According to PBEsol ΔSCF on r2SCAN+rVV10 geometries, a surface Pt atom (bonded to 9 Pt, and to Cl of the adsorbate; level with the adsorbate-free surface's top heavy atom; one of 3 alike) beside reacted SiMe3Cl (split into C3H9Si (on Pt) and Cl (on Pt)) on clean Pt(111) (coverage 0.94 per nm²) (remark: its lab check passed, but had no case like this; other products may be lower) has an EB(Pt 4f7/2) (EF = 0, calibrated to one experimental line) of 70.94 eV and an EB(Pt 4f7/2) − EB(substrate Pt 4f7/2) of -0.12 eV.